Simulation summary

Task: estimate the r2SCAN result for the (110) surface of 3C-SiC (F-43m) (12.3 Å film, hydrogen-capped).
Answer: ionization energy 5.2 eV

Q: What does r2SCAN give for the (100) surface of O'3-NaNiO2 (C2/m) (5.0 Å film) (remark: doubtful: the cells may differ in a second way, such as a distortion that only some of them made, so their differences needn't come from the stated change)?
A: The ionization energy is 6.4 eV.

Q: What does r2SCAN give for the (110) surface of TiCoBi (F-43m) (4.2 Å film)?
A: The ionization energy is 4.2 eV.

Q: What does PBEsol give for a slab cut parallel to the (110) plane of ordered Cd0.5Zn0.5Te (roughly 9 angstroms thick)?
A: The ionization energy is 5.3 eV.

Q: What does LAK give for the Mg3P2 (10-11) surface (P-3m1) (12.5 Å thick)?
A: The ionization energy is 5.9 eV.

Q: What does PBEsol give for a sheet of Mo2WTe6?
A: The ionization energy is 4.9 eV.

Task: estimate the HSE06@PBE result for the SiO2 (010) surface (Cc) (13.2 Å thick).
Answer: ionization energy 7.9 eV
Experimentally, SiO2 (amorphous) has an ionisation energy of 9.4 eV.

Task: estimate the PBE result for the double perovskite MgLa2TiO6 (010) surface (11.3 Å thick).
Answer: ionization energy 5.7 eV